Calculated properties

Compound	Space group	System	Theory	Mean outward shift of the defect site's first shell of neighbours [Å]	Largest shift of a host atom [Å]
YSc2N3	P21/m	neutral N vacancy (next to 5 Sc and 1 Y), 24-atom cell	r2SCAN meta-GGA	0.076	0.092
Co7Ta	Fm-3m	neutral vacant Co site (next to 12 Co), 32-atom simulation cell	r2SCAN meta-GGA	-0.019	0.019
Ni4SnU	F-43m	neutral Ni-on-Sn antisite, 24-atom simulation cell	DFT (PBEsol)	-0.063	0.228
NbRu6Ta	I4/mmm	neutral vacant Ta site, 32-atom simulation cell	r2SCAN meta-GGA	-0.101	0.149